| Formula | Space group | Case | Method | Mean distance to the nearest neighbour [Å] | Mean distance from the Sr site to its 6 nearest neighbours [Å] |
|---|---|---|---|---|---|
| BaSrAs2 | P-6m2 | on the lattice of BaCaAs2 | DFT (r2SCAN) | 2.893 | 3.047 |